Computed values

Crystal & Space group & Method & Remark & ΔH$_{f}$ [eV atom⁻¹] \\
\hline
CaAuLi3 & I4mm & PBEsol & - & -0.30 \\
Ta$_{4}$ZnGaC$_{2}$ & P$\bar{6}$m2 & PET-OMAD-S (machine-learned potential) & - & -0.51 \\
Ta8N & P42/mnm & optB88-vdW & doubtful: it includes the strain energy of another functional's geometry & -0.35 \\
Cs$_{2}$CuBrCl$_{6}$ & I4/mmm & r2SCAN & - & -1.24 \\
Te$_{3}$Bi$_{4}$ & R$\bar{3}$m & rev-vdW-DF2 & - & -0.16 \\
W4Cr3ReSn4 & Amm2 & HSE06 & - & 0.36 \\
Nb$_{2}$Pt$_{3}$ & I4/mmm & r2SCAN & - & -0.68 \\
H$_{4}$ZnO$_{2}$F$_{2}$ & C2/m & r2SCAN+rVV10 & - & -1.61 \\
Co3IrNi4 & P4/mmm & MACE-MPA-0 (machine-learned potential) & - & 0.06 \\
Cu2AlInO4 & R-3m & optB88-vdW & doubtful: it includes the strain energy of another functional's geometry & -1.68 \\
BaSr$_{2}$GaO$_{4}$F & I4/mcm & PBEsol+D3(BJ) & doubtful: it includes the strain energy of another functional's geometry & -3.10 \\
Be$_{2}$Hg$_{3}$SSe$_{4}$ & R3m & MACE-MPA-0 (machine-learned potential) & - & -0.29 \\